Computed values

β-Ga$_{2}$O$_{3}$($\bar{2}$01) capped with amorphous Al$_{2}$O$_{3}$, Ga atom (bonded to 5 O at 1.86 to 2.02 Å; 2.4 Å from the defect's centre; at the interface) at an O vacancy (charge +2; 0.8 Å into the β-Ga2O3 from the interface) in a stack by r2SCAN ΔSCF on HSE06 geometries (remark: atoms' shifts narrowly missed their lab check; one small model of the interface; the glass has partly ordered; includes a wider rearrangement of the stack) -> Ga 2p CLS vs. the mean Ga 2p line in pristine β-Ga$_{2}$O$_{3}$ 1.09 eV
amorphous In-Ga oxide (In:Ga = 2:1), Ga atom (neighbours O at 1.90, 1.95, 1.97, 2.00, 2.14 and 2.22 Å; nearest metal Ga at 2.89 Å; 2.63 Å from the defect) at interstitial H (charge +1; as a hydroxyl; nearest metals In at 2.6 Å, Ga at 2.6 Å, In at 2.7 Å, In at 2.8 Å and In at 3.5 Å) by HSE06 ΔSCF on r2SCAN geometries (remark: not checked against measurements; a learned potential made the glass; without the cell's charged background, about 0.2 eV higher per unit of positive charge) -> XPS chemical shift ΔE$_{b}$ of the Ga 2p level relative to its mean in the defect-free film 0.17 eV
melt-quenched amorphous InGaZnO$_{4}$ (quench rate 3 K/ps), Ga atom (neighbours O at 1.80, 1.83 and 1.83 Å; H at 1.70 Å; nearest metal Zn at 3.16 Å; 1.7 Å from the defect) at an O vacancy holding one H (charge +1; as H on metal; the missing O was bonded to 1 In, 1 Ga and 1 Zn; nearest metals Ga at 1.9 Å, Zn at 1.9 Å, In at 2.2 Å, Ga at 3.5 Å and Ga at 3.5 Å) by HSE06 ΔSCF on r2SCAN geometries (remark: not checked against measurements; a learned potential made the glass; without the cell's charged background, about 0.2 eV higher per unit of positive charge) -> XPS chemical shift ΔE$_{b}$ of the Ga 2p level relative to its mean in the defect-free film 0.69 eV
amorphous In-Ga-Zn oxide (In:Ga:Zn = 2:1:3), Ga atom (neighbours O at 1.82, 1.82, 1.87 and 1.91 Å; nearest metal Ga at 2.89 Å; 2.25 Å from the defect) at interstitial H (charge +1; as a hydroxyl; nearest metals Ga at 2.2 Å, Zn at 2.4 Å, Zn at 2.6 Å, Ga at 2.9 Å and In at 2.9 Å) by LAK ΔSCF on r2SCAN geometries (remark: not checked against measurements; a learned potential made the glass; without the cell's charged background, about 0.2 eV higher per unit of positive charge) -> XPS chemical shift ΔE$_{b}$ of the Ga 2p level relative to its mean in the defect-free film 0.35 eV
Si$_{3}$N$_{4}$ on the polar planes of Al$_{0.25}$Ga$_{0.75}$N, Ga atom (bonded to 1 H at 1.86 Å and 4 N at 1.97 to 2.02 Å; bonded to the added H; 5.8 Å into the Al0.25Ga0.75N from the interface at the metal face (0001) of Al0.25Ga0.75N) at interstitial H (charge -1; 5.1 Å into the Al0.25Ga0.75N from the interface at the metal face (0001) of Al0.25Ga0.75N) in a stack by PBEsol ΔSCF on HSE06 geometries (remark: atoms' shifts narrowly missed their lab check; one small model of the interface) -> Ga 2p binding energy shift referenced to the average in the interior of defect-free Al$_{0.25}$Ga$_{0.75}$N -0.68 eV, initial-state (IS) core-level shift ΔE$_{IS}$ of Ga 2p, with the mean binding energy inside the defect-free Al$_{0.25}$Ga$_{0.75}$N taken as zero -0.68 eV, Ga 2p CLS, final-state term (zero at the mean line inside defect-free Al$_{0.25}$Ga$_{0.75}$N) 0.00 eV
amorphous Ga-Zn oxide (Ga:Zn = 2:1), Ga atom (neighbours O at 1.88, 1.93, 1.96 and 2.00 Å; H at 1.72 and 1.91 Å; nearest metal Zn at 2.97 Å; 1.7 Å from the defect) at an O vacancy holding two H (charge 0; as two H on metals; the missing O was bonded to 2 Ga and 1 Zn; nearest metals Ga at 1.7 Å, Zn at 1.8 Å, Ga at 2.1 Å, Ga at 3.0 Å and Ga at 3.3 Å) by r2SCAN ΔSCF (remark: not checked against measurements; a learned potential made the glass) -> XPS chemical shift ΔE$_{b}$ of the Ga 2p level relative to its mean in the defect-free film -0.26 eV
amorphous In-Ga-Zn-O (In:Ga:Zn = 1:4:1), Ga atom (neighbours O at 1.79, 1.80, 1.89 and 1.91 Å; nearest metal In at 2.80 Å; 2.71 Å from the defect) at an O vacancy (charge +2; the missing O was bonded to 3 Ga; nearest metals Ga at 2.4 Å, Ga at 2.7 Å, Ga at 2.9 Å, Ga at 3.3 Å and Ga at 3.5 Å) by r2SCAN ΔSCF (remark: not checked against measurements; a learned potential made the glass; without the cell's charged background, about 0.2 eV higher per unit of positive charge) -> XPS chemical shift ΔE$_{b}$ of the Ga 2p level relative to its mean in the defect-free film 0.41 eV
amorphous In-Ga-Zn-O (In:Ga:Zn = 2:3:1), Ga atom (with a share of the trapped electrons; neighbours O at 1.87, 1.87 and 1.88 Å; nearest metal Ga at 2.44 Å; 1.56 Å from the defect) at an O vacancy (charge 0; the missing O was bonded to 2 Ga and 1 Zn; nearest metals Ga at 1.6 Å, Ga at 1.7 Å, Zn at 2.7 Å, Ga at 3.4 Å and Zn at 3.5 Å) by LAK ΔSCF on r2SCAN geometries (remark: not checked against measurements; a learned potential made the glass) -> XPS chemical shift ΔE$_{b}$ of the Ga 2p level relative to its mean in the defect-free film -0.25 eV
amorphous In-Ga-Zn-O (In:Ga:Zn = 1:1:4), Ga atom (neighbours O at 1.83, 1.84, 1.84 and 1.87 Å; nearest metal Zn at 3.07 Å), undefected host, quenched structure no. 5 by LAK ΔSCF on r2SCAN geometries (remark: not checked against measurements; a learned potential made the glass) -> XPS chemical shift ΔE$_{b}$ of the Ga 2p level relative to its mean in the defect-free film 0.18 eV
amorphous InGaZnO$_{4}$ with an amorphous SiO$_{2}$ overlayer, Ga atom (bonded to 4 O at 1.81 to 1.89 Å; 1.8 Å from the defect's centre; 4.4 Å into the amorphous InGaZnO4 from the interface) at a Ga vacancy with added 3 H (charge 0; 3.0 Å into the amorphous InGaZnO4 from the interface) in a stack by r2SCAN ΔSCF on HSE06 geometries (remark: atoms' shifts narrowly missed their lab check; one small model of the interface; includes a wider rearrangement of the stack; an unsure alignment; atoms move off their sites) -> Ga 2p CLS vs. the same atom with the defect absent 0.38 eV
amorphous In-Ga-Zn-O (In:Ga:Zn = 3:2:1), Ga atom (neighbours O at 1.85, 1.87, 1.99 and 2.26 Å; H at 1.57 Å; nearest metal Ga at 3.12 Å; 1.57 Å from the defect) at an O vacancy holding one H (charge -1; as H on metal; the missing O was bonded to 1 In, 2 Ga and 1 Zn; nearest metals Ga at 1.8 Å, Ga at 2.2 Å, In at 2.5 Å, Ga at 3.0 Å and Zn at 3.2 Å) by r2SCAN ΔSCF (remark: not checked against measurements; a learned potential made the glass; it may ionize in a larger cell; metals trap two of the electrons, and in HSE06 such forms are almost never as stable as charge +1; includes a lasting rearrangement of the glass; without the cell's charged background, about 0.2 eV higher per unit of positive charge) -> XPS chemical shift ΔE$_{b}$ of the Ga 2p level relative to its mean in the defect-free film -0.06 eV
pseudomorphic Al0.25Ga0.75N on GaN(0001), Ga atom (bonded to 3 N at 1.96 to 2.01 Å; 1.9 Å from the defect's centre; 1.6 Å into the Al0.25Ga0.75N from the interface at the Ga face (0001) of GaN) at an N vacancy (charge 0; spin moment 1 μB; 1.0 Å into the Al0.25Ga0.75N from the interface at the Ga face (0001) of GaN) in a stack by r2SCAN ΔSCF on HSE06 geometries (remark: atoms' shifts narrowly missed their lab check; one small model of the interface; the alloy is an ordered stand-in; the mean of any spin-split line; includes this model's interface dipole) -> Ga 2p binding energy shift referenced to the average in the interior of defect-free GaN -0.13 eV
cation-terminated In$_{0.5}$Ga$_{0.5}$As(001)/Al$_{2}$O$_{3}$ heterostructure, Ga atom (bonded to 2 O at 1.84 to 1.85 Å and 2 As at 2.42 to 2.46 Å; 1.9 Å from the defect's centre; 0.9 Å into the In0.5Ga0.5As from the interface) at an O vacancy (charge +2; at the interface) in a stack by r2SCAN ΔSCF on HSE06 geometries (remark: atoms' shifts narrowly missed their lab check; one small model of the interface; the alloy is an ordered stand-in) -> Ga 2p CLS vs. the same atom with the defect absent 0.44 eV
a-In-Ga-O (cation ratio In:Ga = 1:5), Ga atom (neighbours O at 1.83, 1.83 and 1.88 Å; H at 1.52 Å; nearest metal Ga at 2.78 Å; 1.52 Å from the defect) at interstitial H (charge -1; as H on metal; nearest metals Ga at 1.5 Å, In at 2.3 Å, Ga at 2.3 Å, Ga at 3.5 Å and Ga at 3.5 Å) by LAK ΔSCF on r2SCAN geometries (remark: not checked against measurements; a learned potential made the glass; usually not the lowest form at this charge; includes a lasting rearrangement of the glass; without the cell's charged background, about 0.2 eV higher per unit of positive charge) -> XPS chemical shift ΔE$_{b}$ of the Ga 2p level relative to its mean in the defect-free film 0.04 eV
HfZrO$_{4}$ in Pc, $\mathrm{Ga_{Hf}}$-$\mathrm{Sr_{Hf}}$ pair, polar orthorhombic phase, Hf and Zr in alternate (001) planes, charge -3, atom: Ga with 5 O at 1.89 to 2.28 Å, part of the defect by PBEsol ΔSCF on r2SCAN geometries (remark: such values missed their lab check, which had only other elements) -> ΔE$_{B}$(Ga 2p) relative to Ga_Hf (q = -1) -0.22 eV
a-Ga-Zn-O (cation ratio Ga:Zn = 5:1), Ga atom (neighbours O at 1.81, 1.85, 1.85 and 1.94 Å; nearest metal Ga at 2.83 Å; 2.6 Å from the defect) at interstitial H (charge +1; as a hydroxyl; nearest metals Ga at 2.5 Å, Ga at 2.6 Å, Ga at 3.1 Å, Ga at 3.4 Å and Ga at 3.5 Å) by r2SCAN ΔSCF (remark: not checked against measurements; a learned potential made the glass; without the cell's charged background, about 0.2 eV higher per unit of positive charge) -> XPS chemical shift ΔE$_{b}$ of the Ga 2p level relative to its mean in the defect-free film 0.52 eV
amorphous Ga-Zn oxide (Ga:Zn = 1:1), Ga atom (neighbours O at 1.82, 1.83, 1.85 and 1.88 Å; nearest metal Zn at 2.83 Å), defect-free, quenched sample 7 by r2SCAN ΔSCF (remark: not checked against measurements; a learned potential made the glass) -> XPS chemical shift ΔE$_{b}$ of the Ga 2p level relative to its mean in the defect-free film 0.03 eV
GaAs, $\mathrm{Ta_{Ga}}$ center, charge +2, atom: Ga with 4 As at 2.44 to 2.53 Å, 4.1 Å from the defect by HSE06 ΔSCF on r2SCAN geometries (remark: such values missed their lab check, which had only other elements; one k-point can split like atoms by about 0.3 eV) -> E$_{B}$(Ga 2p) − E$_{B}$(Ga 2p, perfect crystal) 0.52 eV
amorphous In-Ga-Zn-O (In:Ga:Zn = 1:2:1), Ga atom (neighbours O at 1.83, 1.90 and 1.93 Å; H at 1.54 Å; nearest metal Zn at 2.82 Å; 1.54 Å from the defect) at an O vacancy holding one H (charge +1; as H on metal; the missing O was bonded to 1 In and 2 Ga; nearest metals Ga at 1.7 Å, In at 2.7 Å, Ga at 2.9 Å, Ga at 3.0 Å and Zn at 3.1 Å) by LAK ΔSCF on r2SCAN geometries (remark: not checked against measurements; a learned potential made the glass; without the cell's charged background, about 0.2 eV higher per unit of positive charge) -> XPS chemical shift ΔE$_{b}$ of the Ga 2p level relative to its mean in the defect-free film -0.13 eV
amorphous In-Ga-Zn-O (In:Ga:Zn = 5:1:6), Ga atom (neighbours O at 1.79, 1.81, 1.89 and 1.92 Å; nearest metal Zn at 2.66 Å), undefected host, quenched structure no. 6 by HSE06 ΔSCF on r2SCAN geometries (remark: not checked against measurements; a learned potential made the glass) -> XPS chemical shift ΔE$_{b}$ of the Ga 2p level relative to its mean in the defect-free film -0.19 eV
GaN, $\mathrm{Au_{i}}$ center, charge +1, atom: Ga with 3 N at 1.87 to 2.05 Å, 1 Au at 2.26 Å and 2 Ga at 2.53 Å, part of the defect by HSE06 ΔSCF on r2SCAN geometries (remark: such values missed their lab check, which had only other elements) -> E$_{B}$(Ga 2p) − E$_{B}$(Ga 2p, perfect crystal) 1.27 eV
amorphous In-Ga-Zn-O (In:Ga:Zn = 2:1:2), metal with a share of the trapped electrons at an O vacancy holding one H (charge -1; with two electrons trapped on metals) by HSE06 ΔSCF on r2SCAN geometries (remark: not checked against measurements; a learned potential made the glass; without the cell's charged background, about 0.2 eV higher per unit of positive charge; most sites may ionize in a larger cell; some sites aren't minima in HSE06; some sites include a lasting rearrangement of the glass; most sites are probably less stable than at charge +1) -> Ga 2p ⟨ΔE$_{b}$⟩ over 8 Ga sites (zero at the mean Ga binding energy of the film without defects) -0.53 eV, minimum Ga 2p core-level binding-energy shift over 8 Ga sites (relative to the Ga mean in the defect-free film) -0.75 eV, Ga 2p binding energy minus its mean over Ga atoms in the defect-free film, highest of 8 sites where the atom in question is Ga -0.33 eV, In 3d ⟨ΔE$_{b}$⟩ over 28 In sites (zero at the mean In binding energy of the film without defects) -0.37 eV, minimum In 3d core-level binding-energy shift over 28 In sites (relative to the In mean in the defect-free film) -0.90 eV, In 3d binding energy minus its mean over In atoms in the defect-free film, highest of 28 sites where the atom in question is In 0.08 eV
bixbyite In$_{2}$O$_{3}$, $\mathrm{Ga_{In}}$-$\mathrm{Mo_{In}}$ pair, charge +3, on the In site with 6 O at 2.13 to 2.23 Å, atom: Ga with 5 O at 1.94 to 2.06 Å, part of the defect by HSE06 ΔSCF on r2SCAN geometries (remark: such values missed their lab check, which had only other elements) -> ΔE$_{B}$(Ga 2p) relative to Ga_In (q = 0) 1.11 eV
amorphous In-Ga-Zn oxide (In:Ga:Zn = 2:1:1), Ga atom (with a share of the trapped electrons; neighbours O at 1.86, 1.91 and 1.91 Å; nearest metal Ga at 2.41 Å; 1.0 Å from the defect) at an O vacancy with one H 2.2 Å away (charge -1; as H on metal; the missing O was bonded to 1 In and 2 Ga; the metals nearest to the vacant site are Ga at 1.0 Å, Ga at 1.8 Å, In at 2.7 Å, In at 3.0 Å and Zn at 3.4 Å) by r2SCAN ΔSCF (remark: not checked against measurements; a learned potential made the glass; metals trap two of the electrons, and in HSE06 such forms are almost never as stable as charge +1; without the cell's charged background, about 0.2 eV higher per unit of positive charge) -> XPS chemical shift ΔE$_{b}$ of the Ga 2p level relative to its mean in the defect-free film -0.51 eV